With r2SCAN+U+rVV10, we obtain for ordered MnI<sub>2.5</sub>Cl<sub>0.5</sub> [Pm] a modulus of the Mn atomic spin moment with SO coupling of 4.34 μ_B.

Calculations on CsPu2F7 [Cmmm] with r²SCAN yield a modulus of the Pu atomic spin moment with SO coupling of 4.23 μ_B.

Calculations on Rb<sub>2</sub>PdAuO<sub>4</sub> (rubidium palladium gold oxide) [Amm2] with r²SCAN yield a modulus of the Pd atomic spin moment with SO coupling of 0.33 μ_B and a total m<sub>s</sub> (with SOC) of 0.99 μB per formula unit.

Calculations on intermetallic WMn<sub>8</sub>Ru<sub>3</sub> [P3m1] with r²SCAN yield a modulus of the W atomic spin moment with SO coupling of 0.19 μ_B.

Calculations on K2BaNpF8 [I-4m2] with r²SCAN yield a modulus of the Np atomic spin moment with SO coupling of 2.53 μ_B and a total m<sub>s</sub> (with SOC) of 2.88 μB per formula unit.

Calculations on CuZnW<sub>2</sub>O<sub>8</sub> (copper zinc tungsten oxide) [P1] with r2SCAN+U yield a modulus of the Cu atomic spin moment with SO coupling of 0.74 μ_B.

With r²SCAN, we obtain for intermetallic Ti<sub>2</sub>CrPt [P4/mmm] a modulus of the Ti atomic spin moment with SO coupling of 0.35 μ_B, a modulus of the Cr atomic spin moment with SO coupling of 1.23 μ_B and a total m<sub>s</sub> (with SOC) of 0.41 μB per formula unit.

With r2SCAN+U, we obtain for CrSnAsO<sub>6</sub> [P4<sub>2</sub>nm] a modulus of the Cr atomic spin moment with SO coupling of 2.43 μ_B.

Calculations on Cs3Hg2F9 [P-3m1] with r²SCAN yield a modulus of the Hg atomic spin moment with SO coupling of 0.23 μ_B.

Calculations on Ce2Ta2O7Cl2 [C2/m] with r2SCAN+U yield a modulus of the Ce atomic spin moment with SO coupling of 0.92 μ_B.

With r2SCAN+rVV10, we obtain for (O<sub>2</sub>)AuF<sub>6</sub> [P-1] a modulus of the O atomic spin moment with SO coupling of 0.29 μ_B and a total m<sub>s</sub> (with SOC) of 1.01 μB per formula unit.

With r²SCAN, we obtain for KPu<sub>2</sub>F<sub>6</sub> (potassium plutonium fluoride) [I4/mmm] a modulus of the Pu atomic spin moment with SO coupling of 4.65 μ_B.

Calculations on ReH6Cl12 [P-1] with r2SCAN+rVV10 yield a modulus of the Re atomic spin moment with SO coupling of 0.57 μ_B and a total m<sub>s</sub> (with SOC) of 0.95 μB per formula unit.

Calculations on Rb2LiAmBr6 [Fm-3m] with r2SCAN+rVV10 yield a modulus of the Am atomic spin moment with SO coupling of 5.62 μ_B and a total m<sub>s</sub> (with SOC) of 5.84 μB per formula unit.

Calculations on Bi<sub>2</sub>MgMnO<sub>6</sub> (bismuth magnesium manganese oxide) [P2<sub>1</sub>/c] with r2SCAN+U yield a modulus of the Mn atomic spin moment with SO coupling of 2.59 μ_B.

With r²SCAN, we obtain for LiNpF6 [Fm-3m] a modulus of the Np atomic spin moment with SO coupling of 1.65 μ_B and a total m<sub>s</sub> (with SOC) of 1.88 μB per formula unit.

With r2SCAN+rVV10, we obtain for Cs2LiPuAt6 [Fm-3m] a modulus of the Pu atomic spin moment with SO coupling of 4.84 μ_B and a total m<sub>s</sub> (with SOC) of 4.93 μB per formula unit.

With r²SCAN, we obtain for Pa<sub>2</sub>NHSe<sub>2</sub> [Ibam] a modulus of the Pa atomic spin moment with SO coupling of 0.59 μ_B and a total m<sub>s</sub> (with SOC) of 1.75 μB per formula unit.

With r²SCAN, we obtain for CaEuReH<sub>6</sub> (calcium europium rhenium hydride) [F-43m] a modulus of the Eu atomic spin moment with SO coupling of 6.45 μ_B, a modulus of the Re atomic spin moment with SO coupling of 0.21 μ_B and a total m<sub>s</sub> (with SOC) of 6.02 μB per formula unit.

With r²SCAN, we obtain for KY2OsO6 [P21/c] a modulus of the Os atomic spin moment with SO coupling of 1.32 μ_B.

With r2SCAN+U+rVV10, we obtain for CrSn2F6 [P-1] a modulus of the Cr atomic spin moment with SO coupling of 3.01 μ_B.

Calculations on CuTiSnS<sub>4</sub> (copper titanium tin sulfide) [Imma] with r²SCAN yield a modulus of the Ti atomic spin moment with SO coupling of 0.38 μ_B.

With r²SCAN, we obtain for HgVF<sub>6</sub> (mercury vanadium fluoride) [R-3] a modulus of the V atomic spin moment with SO coupling of 0.76 μ_B.

With r²SCAN, we obtain for Li3Mg2USe6 (lithium magnesium uranium selenide) [C2/m] a modulus of the U atomic spin moment with SO coupling of 1.22 μ_B.

With r2SCAN+rVV10, we obtain for NiScInTe<sub>3</sub> (nickel scandium indium telluride) [Cmcm] a modulus of the Ni atomic spin moment with SO coupling of 0.43 μ_B.

With r²SCAN, we obtain for intermetallic Mg<sub>2</sub>VPt<sub>9</sub> [P4/mmm] a modulus of the V atomic spin moment with SO coupling of 1.04 μ_B.

With r²SCAN, we obtain for TlCrRuO6 [P312] a modulus of the Cr atomic spin moment with SO coupling of 1.58 μ_B and a modulus of the Ru atomic spin moment with SO coupling of 1.40 μ_B.

Calculations on Ba2MgPuO6 [Fm-3m] with r2SCAN+U yield a modulus of the Pu atomic spin moment with SO coupling of 1.92 μ_B.

Calculations on Ti<sub>6</sub>VSb (titanium vanadium antimonide) [Amm2] with r²SCAN yield a modulus of the V atomic spin moment with SO coupling of 2.05 μ_B.

With r2SCAN+U, we obtain for Na<sub>4</sub>CoAuO<sub>5</sub> (sodium cobalt gold oxide) [Cmcm] a modulus of the Co atomic spin moment with SO coupling of 2.74 μ_B.

Calculations on KPuTeS [R3m] with r2SCAN+rVV10 yield a modulus of the Pu atomic spin moment with SO coupling of 4.61 μ_B and a total m<sub>s</sub> (with SOC) of 4.86 μB per formula unit.

Calculations on V3WSe8 [Cm] with r2SCAN+rVV10 yield a modulus of the W atomic spin moment with SO coupling of 0.17 μ_B.